| compound | space group | method | result |
|---|---|---|---|
| Sr₂Cs₃I₂Cl₅ | I4/mmm, #139 | r2SCAN+rVV10 | conduction-band density-of-states effective mass 0.37 mₑ; effective density of states for electrons at T = 300 K 5.8e+18 cm^-3; splitting between the lowest and second-lowest conduction bands 0.35 eV; m_h* 3.4 mₑ; hole DOS effective mass 8.5 mₑ; effective density of states in the valence band at 300 K 6.2e+20 cm^-3 |
| PdCuCa₂N₂ | Pmmm, #47 | r2SCAN | NN Cu–N separation 1.83 Å; NN Pd–N separation 1.91 Å; NN Ca–N separation 2.52 Å |
| Pd₂Sc₃Y₄ | C2/m, #12 | r2SCAN | formation enthalpy -0.36 eV/atom |
| ZnMg₂As₂ | Ibam, #72 | r2SCAN | hole effective mass along c 0.24 mₑ; effective mass of holes in the b direction 0.26 mₑ; hole effective mass along [100] 0.79 mₑ |